LDA predicts that Ge$_3$Ti$_2$Zr$_2$ (C2/m) has a calculated band gap E$_g$ of 0.00 eV.
PBEsol+SOC gives NpCo2 (Fd-3m) (+2.25% biaxial strain in the (001) plane) a magnetization M of 0.00 μB/atom.
revTPSS gives 1T-platinum ditelluride (+1% biaxial strain in the (0001) plane) (remark: doubtful) a Fermi velocity averaged over the Fermi surface of 5.282 10⁵ m/s.
HSE gives NpN (neptunium nitride) (P6$_3$mc) a largest local magnetic moment (spin contribution) of 3.174 μ_B and an energy relative to the rock-salt phase of 45.23 meV/atom. Experimentally, NpN (Fm-3m) has an ordered moment of 1.4 μB (for Np).